First-principles data

hexagonal Np₂Br₃Cl₃ (P6̄, #174)
functional: r2SCAN+rVV10 shifted to the HSE06 gap
threshold energy for direct absorption of 1 per micrometer: 3.72 eV
calculated onset–gap separation (E_onset − E_gap): 0.04 eV
threshold energy for direct absorption of 10 per micrometer: 5.39 eV
589 nm absorption coefficient due to k-conserving transitions: 0.00 per μm
η_max of an ideal 0.5 μm thick solar cell (direct transitions only): 0.5 %